formula & symmetry & system & theory & result \\
\hline
CaB2C2 & Pnnm & - & DFT-LDA & lowest q = 0 optical phonon frequency ν$_{opt}$ (minus sign if imaginary) 132.1 1/cm \\
RuNiMo & P$\bar{6}$m2 & - & DFT (PBEsol) & lowest q = 0 optical phonon frequency ν$_{opt}$ (minus sign if imaginary) 93.91 1/cm \\
LaRh2Si2N & I4/mmm & +1.5% biaxial strain in the (100) plane & HSE06 hybrid DFT & lowest q = 0 optical phonon frequency ν$_{opt}$ (minus sign if imaginary) 103.6 1/cm \\
AgNi$_{3}$Co$_{2}$ & P4/mmm & (001)-plane biaxial strain: +0.75% & SevenNet-0 (machine-learned potential) & lowest q = 0 optical phonon frequency ν$_{opt}$ (minus sign if imaginary) 68.62 1/cm \\
Cu2Hg2Sc2TeS5 & P1 & - & PET-OMAD-S (machine-learned potential) & lowest q = 0 optical phonon frequency ν$_{opt}$ (minus sign if imaginary) 25.60 1/cm \\
AuGaSe2 & P42/m & - & DFT (PBEsol) & lowest q = 0 optical phonon frequency ν$_{opt}$ (minus sign if imaginary) 41.60 1/cm; average high-frequency dielectric constant 5.843; n$_{avg}$ (long-wavelength limit, mean over directions) 2.417; signed birefringence (n$_{ε}$ − n$_{ω}$) 0.197 \\
GaCuNi$_{2}$ & P4/mmm & sheared by +6.75% between the [110] and [001] axes & DFT (PBEsol) & lowest q = 0 optical phonon frequency ν$_{opt}$ (minus sign if imaginary) 157.6 1/cm \\
SnCa$_{2}$F$_{8}$ & C2/m & sheared by +0.75% between the [010] and [001] axes & r2SCAN meta-GGA & lowest q = 0 optical phonon frequency ν$_{opt}$ (minus sign if imaginary) 109.2 1/cm; average high-frequency dielectric constant 2.166; n$_{avg}$ (long-wavelength limit, mean over directions) 1.472 \\
stannite CZGSe & I$\bar{4}$2m & sheared by +5.4% between the [001] and [100] axes & BEEF-vdW & lowest q = 0 optical phonon frequency ν$_{opt}$ (minus sign if imaginary) 57.16 1/cm \\
Al$_{2}$In$_{3}$P$_{3}$As$_{2}$ & Imm2 & (001)-plane biaxial strain: +2% & DFT (PBEsol) & lowest q = 0 optical phonon frequency ν$_{opt}$ (minus sign if imaginary) 46.94 1/cm \\
NiPt5Fe2 & I4/mmm & -3.6% biaxial strain in the (001) plane & MACE-MPA-0 (machine-learned potential) & lowest q = 0 optical phonon frequency ν$_{opt}$ (minus sign if imaginary) 58.29 1/cm \\
wurtzite CdTe & P63mc & +0.5% uniaxial strain along [0001] & DFT (PBEsol) & lowest q = 0 optical phonon frequency ν$_{opt}$ (minus sign if imaginary) 27.59 1/cm \\
ordered Hf$_{0.5}$Zr$_{1.5}$Pd & P4mm & - & PET-OMAD-S (machine-learned potential) & lowest q = 0 optical phonon frequency ν$_{opt}$ (minus sign if imaginary) 70.67 1/cm \\
In6As5N & P31m & +1% biaxial strain in the (10-10) plane & CHGNet 0.3.0+D3(BJ) (machine-learned potential) & lowest q = 0 optical phonon frequency ν$_{opt}$ (minus sign if imaginary) 17.48 1/cm \\
Zr$_{2}$Nb & P6/mmm & with the lattice vectors of HfZr$_{2}$ & DFT (PBEsol) & lowest q = 0 optical phonon frequency ν$_{opt}$ (minus sign if imaginary) -67.13 1/cm \\
CuBC4N4 & P-43m & - & MACE-MPA-0 (machine-learned potential) & lowest q = 0 optical phonon frequency ν$_{opt}$ (minus sign if imaginary) 106.0 1/cm \\
Bi$_{2}$Ti$_{4}$Sb$_{5}$As & Amm2 & (010)-plane biaxial strain: -1.2% & PET-OMat-S (machine-learned potential) & lowest q = 0 optical phonon frequency ν$_{opt}$ (minus sign if imaginary) 66.69 1/cm \\
gamma-GaSe & R3m & +2% uniaxial strain along [1-100], other dimensions held & rVV10 & lowest q = 0 optical phonon frequency ν$_{opt}$ (minus sign if imaginary) 54.08 1/cm \\
SnCoLi$_{2}$S$_{4}$ & I$\bar{4}$2m & - & PET-OMat-S (machine-learned potential) & lowest q = 0 optical phonon frequency ν$_{opt}$ (minus sign if imaginary) 102.4 1/cm \\
Ta2Ir & I4/mmm & on the lattice of Zr2Ir & DFT (PBEsol) & lowest q = 0 optical phonon frequency ν$_{opt}$ (minus sign if imaginary) 54.11 1/cm \\
ordered InP$_{0.75}$As$_{0.25}$ & R3m & - & DFT (PBEsol) & lowest q = 0 optical phonon frequency ν$_{opt}$ (minus sign if imaginary) 38.28 1/cm; κ$_{l}$,avg (300 K) 28.18 W/mK; κ$_{ph}$ ∥ c at 300 K 27.98 W/mK; lattice thermal conductivity (κ$_{xx}$ + κ$_{yy}$ + κ$_{zz}$)/3 at 300 K with one isotope per element 28.30 W/mK \\
TaCr2 & Fd-3m & +2% uniaxial strain along [111], other dimensions held & DFT (PBEsol) & lowest q = 0 optical phonon frequency ν$_{opt}$ (minus sign if imaginary) 144.8 1/cm \\
orthorhombic perovskite magnesium metagermanate & - & - & rigid-ion Morse (force field) & lowest q = 0 optical phonon frequency ν$_{opt}$ (minus sign if imaginary) 129.9 1/cm \\
OsSc$_{2}$Ca$_{3}$ & P4/mmm & - & HSE06 hybrid DFT & lowest q = 0 optical phonon frequency ν$_{opt}$ (minus sign if imaginary) 48.87 1/cm \\